{"compound": "monoclinic HfO2", "space_group": "P21/c, No. 14", "system": "(F_O–Mg_Hf) defect complex, ground-state structure at each charge state q", "method": "HSE06", "remark": "not checked against measurements", "relaxation volume (charge -1, Fermi level at the valence band top) [Å³]": 0.4, "relaxation volume (charge -1, Fermi level at the conduction band bottom) [Å³]": 0.3, "slope of the formation energy with tensile biaxial strain in the (001) plane (charge -1, Fermi level at the valence band top) [meV/%]": -9, "slope of the formation energy with tensile strain under uniaxial stress along [100] (charge -1, Fermi level at the valence band top) [meV/%]": -46}
{"compound": "Si2N2O", "space_group": "Cmc21", "system": "Ti on Si's site, in its lowest form at each charge", "method": "DD-r2SCAN", "remark": "not checked against measurements", "relaxation volume (charge -1, Fermi level at the valence band top) [Å³]": 13.2, "relaxation volume (charge -1, Fermi level at the conduction band bottom) [Å³]": 3.1}
{"compound": "L12 ScAl3", "system": "Sb_Al center", "method": "PBEsol", "remark": "not checked against measurements", "relaxation volume [Å³]": 7.7, "slope of the formation energy with tensile biaxial strain in the (001) plane (minimum over orientations) [meV/%]": -70, "slope of the formation energy with tensile biaxial strain in the (001) plane (maximum over orientations) [meV/%]": -67, "slope of the formation energy with tensile strain under uniaxial stress along [100] (minimum over orientations) [meV/%]": -30, "slope of the formation energy with tensile strain under uniaxial stress along [100] (maximum over orientations) [meV/%]": -28}
{"compound": "3C-SiC", "space_group": "F-43m", "system": "interstitial Al, in the lowest form on its migration path", "method": "PBEsol", "remark": "not checked against measurements", "relaxation volume (charge +3, Fermi level at the valence band top) [Å³]": 11.7, "relaxation volume (charge +3, Fermi level at the conduction band bottom) [Å³]": 9.8}